First-principles data

4H-silicon carbide, vanadium substitutional on Si adjacent to the Si vacancy, 4H polytype, charge -1, spin 1, on the hexagonal site of Si and the quasi-cubic site of Si, about Cs symmetry, nucleus: Si with 4 C at 1.83 to 1.91 Å, 3.68 Å from the atom with the most spin, mean of 2 alike by PBEsol on HSE06 geometries => local spin population from Voronoi analysis 0.013 electrons
hexagonal ruthenium metal (Ru) in #194, under equibiaxial tensile strain in the (11-20) plane, relaxed along the normal by r²SCAN (remark: past the first instability in r2SCAN) => lowest phonon frequency at 8% biaxial strain (small-supercell wavevectors, translational modes excluded, negative if imaginary) -2.29 THz, lowest phonon frequency at 12% biaxial strain (small-supercell wavevectors, translational modes excluded, negative if imaginary) -4.06 THz
first transition state in the aqueous cleavage of the Si-O bond of SiF-O at a corner of the prism Si6O9, on the edge between its two triangles, whose other corners bear H (a cluster model of SiO2) by acid hydrolysis with H3O⁺, 3 further explicit waters, etchant at 1 mol/L, associative path; at this point: Si-O forms by ωB97M-V/SMD//B3LYP-D4 => bond order (Wiberg) of the Si–O linkage to the departing fragment 0.70, IAO net charge q(Si) of the central atom 1.97 e, IAO charge on the leaving O -1.00 e, Wiberg index for the partially formed Si-O bond 0.19
SiH3OC(CH3)(CHC(CH3)(O))* → acac* + SiH3* on Pt(111), acac: acetylacetonate by r2SCAN+rVV10//rev-vdW-DF2 (remark: the same calculation in rev-vdW-DF2 missed its lab check; the path may rise further; it probably has a faster way to split; only an estimate, as no saddle converged; further bonds break past the saddle) => apparent activation energy relative to the gas-phase reactant -1.58 eV
hexagonal tungsten carbide (WC) in #187, suspended 1.59 nm diameter [0001]-oriented nanowire, 54 atoms per unit cell, composition W27C27 by r²SCAN (remark: not checked against measurements; magnetic here, unlike the bulk, perhaps spuriously) => E − E_bulk per atom at 0 K 0.617 eV per atom, surface excess energy based on nominal area at 0 K 3.76 J/m^2
Si–O bond cleavage in SiF3-OSiH3 (a cluster model of SiO2) by H3PO4 in aqueous solution, plus 2 explicit H2O, etchant conc. 1 M, proceeding associatively on a path other than the lowest found by ωB97M-V/C-PCM//B3LYP-D4 (remark: this method missed its lab check) => Δ‡G at 25 °C (greatest increase from the reactants or any preceding local minimum) 56.7 kJ mol⁻¹
ligand-exchange pathway from NbH2Cl3 + SiH4 to NbH3Cl2 + SiH3Cl in the gas phase by transition-state theory with Eckart tunneling on ωB97M-V//ωB97X-D3(BJ) (remark: not checked against measurements; a lower saddle may exist) => log₁₀ reaction probability per collision (100 °C, high-pressure limit) -15.5, log₁₀ reaction probability per collision (200 °C, high-pressure limit) -13.3, log₁₀ reaction probability per collision (300 °C, high-pressure limit) -11.8, log₁₀ reaction probability per collision (400 °C, high-pressure limit) -10.7
SiH2I2* → SiHI2* + H* step on Si-terminated Mo3Si(110) at a N(CH3)2 precoverage of 3.7 nm⁻², A = 1.35 nm² by harmonic transition-state theory on RPBE//rev-vdW-DF2 (remark: the layer rearranges into a higher form than its reference, and a lower one may exist; the search may have missed a lower arrangement of the layer) => 300 °C reverse rate constant per site at unit coverages, log10(k/s⁻¹) 9.8
perovskite GdScO3, (110) film at +2% biaxial strain, space group Pnma by r2SCAN+rVV10 (remark: not checked against measurements; 4f levels left out) => O weight at the valence band maximum (VBM) 0.93, Gd weight at the valence band maximum (VBM) 0.06, scandium character of the conduction-band-edge states 0.79, gadolinium character of the conduction-band-edge states 0.15, oxygen character of the conduction-band-edge states 0.06
a-In–Ga–Zn–O with cation ratio In:Ga:Zn = 4:1:1, O atom (bonded to 3 In; 3.93 Å from the defect) at an O vacancy (charge 0; the missing O was bonded to 3 In; nearest metals In at 1.5 Å, In at 2.3 Å, In at 2.8 Å, In at 3.8 Å and In at 3.9 Å) by HSE06 on r2SCAN geometries (remark: such values missed their lab check; a learned potential made the glass; includes a lasting rearrangement of the glass) => C_Q (e²qQ/h) of ¹⁷O 5.82 MHz
Ca-doped polar orthorhombic HfO2 (Pca2₁) with Ca on 6.25% of cation sites and charge-compensating vacancies on 3.12% of O sites, (001)-oriented film at -2% biaxial strain, single Hf30Ca2O62 special quasirandom structure by r2SCAN+rVV10 => Bader charge of Ca (average) 1.57 e, Bader charge of O (average) -1.36 e
the gas-phase protolysis HfCl4 + HN(CH3)2 → Hf(N(CH3)2)Cl3 + HCl by PW6B95-D3(BJ)//ωB97X-D3(BJ) (remark: the same calculation in ωB97M-V missed its lab check on transition metals' reaction enthalpies) => ΔH of reaction at 298 K 64.1 kJ mol⁻¹
a-In–Ga–Zn–O with cation ratio In:Ga:Zn = 5:1:3, O atom (neighbours Zn at 1.95 Å (which has 3 O), In at 2.10 Å (5 O), In at 2.28 Å (6 O), In at 2.32 Å (5 O); 2.02 Å from the defect) at an O vacancy holding one H (charge +1; as H on metal; the missing O was bonded to 2 In and 2 Zn; nearest metals Zn at 1.9 Å, Zn at 2.0 Å, In at 2.2 Å, In at 2.4 Å and Ga at 3.3 Å) by r2SCAN ΔSCF (remark: not checked against measurements; a learned potential made the glass; without the cell's charged background, about 0.2 eV higher per unit of positive charge) => EB(O 1s) − ⟨EB(O 1s, defect-free film)⟩ -0.06 eV
non-crystalline Al2O3 layer over a non-crystalline In3GaZn2O8 underlayer, O vacancy with added 2 H (charge +4; 2.3 Å into the amorphous In3GaZn2O8 from the interface; nearest its centre are In at 1.6 Å, O at 2.1 Å and O at 2.1 Å) in a stack by PBEsol on HSE06 geometries (remark: atoms' shifts narrowly missed their lab check; one small model of the interface; includes a wider rearrangement of the stack; an unsure alignment; the passivant doesn't stay bonded at the defect; the defect has rebonded away from its first site) => initial-state Ga 2p BE with the defect minus that without it, for one atom 4.8 Å from the defect center 0.84 eV
uncoated wurtzite-phase ZnO (10-10), ordered monolayer of the thiol C6HF5S (R-SH → RS* + H*, R = pentafluorophenyl, H* on a surface anion), 2.98 × 10¹⁴ molecules/cm², 1 per cell by rev-vdW-DF2 (remark: this kind of calculation missed its lab check) => monolayer thickness (top atom of the uncoated surface to top atom of the molecules, excluding H) 6.1 Å
a-In–Ga–Zn–O with cation ratio In:Ga:Zn = 1:1:2, O atom (neighbours Zn at 1.97 Å (which has 4 O), Zn at 1.97 Å (4 O), Ga at 2.00 Å (5 O), Zn at 2.08 Å (4 O); 2.56 Å from the defect) at an O vacancy (charge +2; the missing O was bonded to 4 Zn; nearest metals Zn at 1.9 Å, Zn at 2.2 Å, Zn at 2.4 Å, Zn at 2.7 Å and Zn at 2.9 Å) by HSE06 on r2SCAN geometries (remark: such values missed their lab check; a learned potential made the glass) => C_Q (e²qQ/h) of ¹⁷O 3.49 MHz, quadrupolar asymmetry parameter ηQ 0.34